DFT results

Calculations on KLi2NbS4 (I-42m) with r2SCAN yield a net magnetic moment μ of 0.0 μB/atom. Calculations on Ce2Mo3O12 (P-42_1m, #113) with r2SCAN yield a formation energy per atom of -2.7 eV atom⁻¹. With HSE06+D3, we obtain for CsMgGaTe3 (Cmcm) a formation energy per atom of -0.9 eV atom⁻¹. With HSE06, we obtain for Ba3In3Ge2TaO14 (P3, #143) an average volume per atom of 16 A^3/atom. With evGW0, we obtain for Ba2AlTaO6 (Fm-3m, #225) a calculated electronic band gap of 6.0 eV. Calculations on Co8CrTi4Si16O51 (P1, #1) with r²SCAN+U+rVV10 yield a formation energy per atom of -2.6 eV atom⁻¹. Calculations on TaW4 (I4/m, #87) with r2SCAN yield a mean E_vac for a set of vacancies of 4.28 eV. With r2SCAN, we obtain for ordered Co3Ge0.5Si0.5 (P4/mmm, #123) a bulk modulus B of 213 GPa. With r2SCAN, we obtain for Hf2Au (P6_3/mmc, #194) a bulk modulus B of 124 GPa. Calculations on PdGe2 (Fm-3m, #225) with r2SCAN yield a calculated electronic band gap of 0.0 eV. Calculations on BaMoS4 (001) (I4_1/a, #88) with band alignment in G0W0 (on r²SCAN's bands) yield a G₀W₀ ionization energy (IE) of the lowest-energy facet of 6.60 eV and a depth of the G0W0 quasiparticle conduction band edge below the vacuum level of 4.52 eV. With HSE06, we obtain for ordered GaSe0.5S0.5 (P6_3mc, #186) a calculated electronic band gap of 2.1 eV. Calculations on Zn15PbGe8Si8As32 (P-4, #81) (nonmagnetic calculation) with r²SCANh yield a formation energy per atom of -0.2 eV atom⁻¹. Calculations on the (101) surface of YAgSe2 (Pnma) with r2SCAN (remark: perhaps lowered by a distortion) yield an E_surf of 0.5 J/m^2. With r2SCAN, we obtain for ScReC2 (P6_3/mmc, #194) a net magnetic moment μ of 0.0 μB/atom. With r2SCAN, we obtain for Sc2Si (Pnma) a net magnetic moment μ of 0.0 μB/atom. With r²SCAN+rVV10, we obtain for H4Si2C2OF2 (Imm2) a shear modulus of 16 GPa and a Young's modulus E of 39 GPa. Calculations on NaIn7Sb7 (P3m1) with r²SCAN+rVV10 yield a calculated density of 5.55 g/cm^3, a formation energy ΔEcp relative to the most competing phases of 11 meV/atom, an energy of cohesion of 2.84 eV atom⁻¹ and an electronic DOS g(EF) of 0.01 per eV per atom. Calculations on the (010) surface of GdCuHg6Zn8Se8S8 (Cm) with r²SCAN+rVV10 yield an E_surf of 0.5 J/m^2. Calculations on Ag4AuGa3(SO4)8 (C2/m) with r2SCAN yield a maximum local magnetic moment of 0.80 Bohr magnetons, a net magnetization of 0.00 T and an energetic preference for ferromagnetism over the lowest-lying alternative ordering of -3.1 meV per magnetic atom. Calculations on CsLi2TaSi4O12 (C2, #5) with r2SCAN yield a bulk modulus B of 67 GPa. With HSEsol, we obtain for Ag15Cd8Ge8BCSe31 (P1) a formation energy per atom of -0.3 eV atom⁻¹. With HSE06+D3, we obtain for NiMo17S36 (Amm2, #38) a calculated density of 5.25 g/cm^3 and a formation energy ΔEcp relative to the most competing phases of 77 meV/atom. With r2SCAN, we obtain for Sr2Pt (Pnma, #62) an average volume per atom of 39 A^3/atom. With r²SCAN+rVV10, we obtain for MgSO4 (110) (C2/m, #12) a valence band maximum below the vacuum level of 7.1 eV. Calculations on La2Pb5Sn3 (010) (Cmmm, #65) with r2SCAN yield an electron work function of 3.9 eV. With r2SCAN, we obtain for TaO (001) (C2/m, #12) an electron work function of 4.0 eV. With HSE06, we obtain for Cs(H2S)2(SeH) (Pmc21) a calculated lowest direct bandgap of 4.10 eV, a calculated energy gap including spin-orbit interaction of 4.01 eV, a calculated density of 2.37 g/cm^3 and a formation energy ΔEcp relative to the most competing phases of 3 meV/atom. Calculations on Lu2HfS5 (C2/m, #12) with r²SCAN+D4 yield a bulk modulus B of 49 GPa. Calculations on A15 Fe (Pm-3n, #223) with r2SCAN yield a mean surface energy of the equilibrium morphology of 2.22 J/m^2, an ECS flatness of 1, an elongation of the equilibrium crystal shape of 1, a particle sphericity from the Wulff construction of 0.98 and an E_form (5 nm NP) of 0.286 eV atom⁻¹. In experiments on Fe (Im-3m), the mean surface energy is 1.95 J/m². Calculations on Ni9AlSi2 (P-3m1, #164) with r2SCAN yield a formation energy per atom of -0.4 eV atom⁻¹. With r²SCAN+rVV10, we obtain for ZnIn2S4 (P2_1/m, #11) a bulk modulus B of 47 GPa.